Simulation summary

BeHgGeSiAs4 [No. 82] by HSEsol => mean atomic volume 21 Å3/atom
Hf2OsRh [No. 225] by r2SCAN => mean atomic volume 17 Å3/atom